Calculated properties

V on Si's site near the interface of SiO2 on the polar faces of 4H-SiC, 1.3 Å into the 4H-SiC from interface 2, the C face, (000-1), of 4H-SiC against SiO2, at a site bonded to 4 C by DFT (r2SCAN) (remark: one site in one model; one charge is only metastable; includes a wider rearrangement of the stack; not converged with the cell's size) → (-1/-2) charge transition level above the VBM of 4H-SiC 2.63 eV, (-1/-3) charge transition level above the VBM of 4H-SiC 2.87 eV, (-2/-3) charge transition level above the VBM of 4H-SiC 3.11 eV